DFT results

When Br on C's site in C (Fd-3m) (charge +1) is calculated with r2SCAN, the Br self-force constant along the softest principal axis is 30.1 eV/Å², the on-site IFC of Br (intermediate axis) is 39.2 eV/Å² and the on-site IFC of Br (stiffest axis) is 39.2 eV/Å².
We ran r2SCAN on Br incorporated on the O sublattice (BrO) in rock-salt magnesium oxide (charge state +1) and found that its isotropic on-site force constant of Br is 18.8 eV/Å².